Computed values

compound  symmetry  case  theory  remark  average electron effective mass [m_e]
Cs2NaLaCl6  P4/mmm  at 4 GPa  PBEsol  -  1.24
AlInScN3  Cm  under biaxial strain of -3.6% in the (001) plane  PBE  doubtful  0.49